Calculations on Y₃ScO₆ (space group R3̄, No. 148) with HSE06 yield a calculated energy gap of 6.20 eV.

With PBEsol+D3(BJ), we obtain for CuTlTe₂ (space group P4̄m2, No. 115) a formation enthalpy of 0.01 eV per atom. When CuTlTe2 (phase not stated) is measured, the formation enthalpy is -72.6 kJ/mol (298 K, EMF).

With PBEsol, we obtain for TiSnO₄ (space group I4̄m2, No. 119) a bulk modulus K of 179 GPa.

Calculations on NiWO4 (space group P2/c) (at 8 GPa) with PBEsol+SOC yield a magnetic moment of 0.33 Bohr magnetons per atom.

With HSE06, we obtain for LiAgAl₂Sn₂Se₈ (space group Imm2, No. 44) a formation enthalpy of -0.71 eV per atom.

Calculations on LaBiCu2O4 (space group P-3m1) (on the lattice of LaYCu2O4) with PBEsol yield an elastic constant C44 of 0.22 GPa.

Calculations on Ru₇PtNi₂ (space group P3m1, No. 156) with PET-OMat-S (machine-learned potential) yield a G_VRH of 123.6 GPa, a Young's modulus E in the Hill approximation of 320.7 GPa, an elastic constant C11 of 453.6 GPa, an elastic constant C12 of 179.4 GPa, an elastic constant C13 of 160.5 GPa and an elastic constant C33 of 472.2 GPa.

Calculations on Nb₃AlN (space group Cmcm, No. 63) with optB88-vdW yield a N(E) within ~0.2 eV of E_F of 0.572 states/eV per atom.

With PBEsol, we obtain for InGa₄N₂As₃ (space group R3m, No. 160) a mean atomic volume of 18.8 A^3/atom.

With PET-MAD-S 1.6 (machine-learned potential), we obtain for BaSrZr2O6 (space group Imm2) (+1% uniaxial strain along [100]) a strain energy per atom of 0.999 meV atom⁻¹ and a uniaxial normal stress (compression negative) of 2.225 GPa.

With PBEsol, we obtain for CaLaAlSn (space group Amm2, No. 38) a mean atomic volume of 29.2 A^3/atom.

Calculations on WAlO₄ (space group Cmmm, No. 65) ((001)-plane biaxial strain: +1.5%, cell clamped out of plane) with r2SCAN-L yield a N(E) within ~0.2 eV of E_F of 0.186 states/eV per atom, a strain energy per atom of 7.535 meV atom⁻¹ and an average in-plane stress (σ_xx + σ_yy)/2 (tensile > 0) of 8.594 GPa.